Computed values

monoclinic hafnia (P2_1/c, monoclinic), Fe replacing Hf, charge -2, spin 2, about C1 symmetry, nucleus: O with 3 Hf at 2.11 to 2.19 Å and 1 Fe at 2.23 Å, 2.23 Å from the atom with the most spin, mean of 2 alike; r²SCAN on HSE06 geometries (remark: in a test radical the isotropic part was over 25% off the all-electron value); isotropic ¹⁷O HFCC: -8.30 MHz; oxygen-17 anisotropic hyperfine constant b, defined by A∥ = a + 2b: -1.47 MHz
alpha-Al2O3 (R-3c), N on O's site next to a vacancy of Al, charge -1, spin 1/2, about C1 symmetry, nucleus: O with 4 Al at 1.84 to 1.94 Å, 2.42 Å from the atom with the most spin; DD-PBE0 on HSE06 geometries; isotropic ¹⁷O HFCC: -12.0 MHz; oxygen-17 anisotropic hyperfine constant b, defined by A∥ = a + 2b: -4.62 MHz; ¹⁷O nuclear quadrupole coupling e²Qq/h: 2.03 MHz; net spin within the atom's Voronoi cell: 0.025 electrons